DFT results

## Mg2Ca10Ba (Fmmm)
r2SCAN results
mean Ba Bader volume: 41.8 Å3
mean Ca Bader volume: 33.7 Å3
mean Mg Bader volume: 66.2 Å3

## C30H16Cl2CuN4O4 (P-1)
r²SCAN+rVV10 results
magnetic moment: 0.02 μ_B/atom

## Zr3NiSb7 (Pnma)
r2SCAN results
absorption cross section per particle volume (C_abs/V) for a small sphere immersed in water, 400 to 700 nm: 9.9 μm²/μm³
absorption cross section per particle volume (C_abs/V) for a small sphere immersed in water, 700 to 1350 nm: 3.5 μm²/μm³

## Cu2ZnO4 (Fd-3m)
r²SCAN shifted to the HSE06 gap results
refractive index extrapolated to infinite wavelength: 2.67
ion-clamped dielectric constant: 7.12
index of refraction n for 589 nm light: 3.18
threshold energy for direct absorption of 1 per micrometer: 2.40 eV
calculated offset of the absorption onset above the band gap: 0.79 eV
threshold energy for direct absorption of 10 per micrometer: 2.52 eV

## Ba2Ag5Ga4 (Fmmm)
r2SCAN results
average volume per atom: 23.2 Å³ per atom

## Sb2Se3 (P21/m)
r²SCAN+rVV10 results
density of states effective mass of holes: 0.41 mₑ
effective density of states at the valence band edge at 300 K: 6.5e+18 cm⁻³
valence-band separation Ev1 − Ev2: 0.33 eV

## K2NaPuCl6 (P21/c)
r²SCAN+rVV10 shifted to the HSE06 gap results
threshold energy for direct absorption of 1 per micrometer: 6.09 eV
calculated offset of the absorption onset above the band gap: 2.34 eV
threshold energy for direct absorption of 10 per micrometer: 6.34 eV
direct absorption coefficient at 589 nm: 0.00 per μm
ideal solar cell efficiency for a 0.5 μm thick absorber with direct absorption only: 0.0 %

## Mo3Ta (Cmmm)
r2SCAN results
E_f: -0.13 eV per atom

## Zn2GdNdAs2O2 (P4mm)
r2SCAN results
minimum Gd–O interatomic distance: 2.28 Å
minimum Nd–O interatomic distance: 2.34 Å
minimum Zn–As interatomic distance: 2.54 Å

## VMgTlCl6 (C2/c)
r²SCAN+U+rVV10 results
energy above hull (E_hull): 27 meV per atom
density: 3.38 g/cm³
E_form (SOC): -1.613 eV per atom

## MgSc3O (Pmmm)
r2SCAN results
(ρλ)_max (worst transport axis): 26.8 ×10⁻¹⁶ Ω m²

## CaMg6Ga (Amm2)
r2SCAN results
remark: elastically unstable
stiffness coefficient c44: -33.3 GPa
stiffness coefficient c55: 19.0 GPa
stiffness coefficient c66: 14.0 GPa